First-principles data

crystal  space group  system  theory  remark  result
ordered Sn0.5Ge2.5N4  Pm  -  r²SCAN+D3(BJ)-ATM  -  mean electron effective mass 0.23 electron masses
Sn5Si2C  P3m1  P = 8 GPa  PBEsol  -  density of states within about 0.2 eV of the Fermi level 0.291 states/eV per atom
Mg3In  P6_3/mmc  with the lattice vectors of Ti3In  r2SCAN  -  mean distance to the nearest neighbour 2.929 Å; mean distance from the Mg site to its 12 nearest neighbours 2.940 Å
Zn2Pt5Cu  I4/mmm  with the lattice vectors of Mg2Pt5Cu  r2SCAN  doubtful  density of states within about 0.2 eV of the Fermi level 0.574 states/eV per atom
HfZrCo2Zn  Imm2  +2.25% uniaxial strain parallel to [010]  r2SCAN  -  lowest optical phonon at the zone centre (negative if imaginary) 125.0 cm⁻¹
CuHg2GaTe4  I-42m  -  HSEsol  -  volume 30.1 Å³ per atom
HfPt2B2  I4/mmm  -  PBEsol  -  formation energy -0.61 eV per atom
Na2AsInTe4  P2/m  -  AM05  doubtful: it includes the strain energy of another functional's geometry  formation energy -0.42 eV per atom
CsKIn2O2  Cm  [001], [010] shear strain component = +1.2%  HSE06  -  mean distance to the nearest neighbour 2.431 Å; shortest distance from In to its first shell of neighbours 2.184 Å; longest distance from In to its first shell of neighbours 2.312 Å
YTi3  P6_3/mmc  -  r²SCAN+SOC  -  volume 20.7 Å³ per atom
PbSi5  Imm2  -  PBEsol  -  density of states within about 0.2 eV of the Fermi level 0.066 states/eV per atom; shear modulus (Hill average) 45.19 GPa; Young's modulus (Hill average) 113.1 GPa; Poisson's ratio (Hill average) 0.252; longitudinal speed of sound in a polycrystal 5.657 km/s; transverse speed of sound in a polycrystal 3.258 km/s
Sc6CoNi3Zn2  I4mm  (001) biaxial strain, ε = +0.8%  MACE-MPA-0 (machine-learned potential)  -  lowest optical phonon at the zone centre (negative if imaginary) 63.89 cm⁻¹